Simulation summary

low-density amorphous structure of InGaZnO4 at 4.75 grams per cubic centimetre, O atom (bonded to 1 In, 1 Ga and 1 Zn; 2.95 Å from the defect) at interstitial H (charge -1; as H on metal; nearest metals In at 1.8 Å, Ga at 2.7 Å, Zn at 2.8 Å, Ga at 3.1 Å and In at 3.3 Å) by HSE06 on r2SCAN geometries (remark: such values missed their lab check; a learned potential made the glass; usually not the lowest form at this charge) → NQCC C_Q for ¹⁷O 6.00 MHz